DFT (PBEsol) run on AlBP2 [#115], biaxially strained by -2.25% in the (110) plane, cell otherwise fixed finished: mean distance to the nearest neighbour = 2.077 Å, shortest distance from Al to its first shell of neighbours = 2.277 Å, longest distance from Al to its first shell of neighbours = 2.277 Å
GFN1-xTB (tight binding) run on CSi3 [#156] finished: volume = 16.3 Å³/atom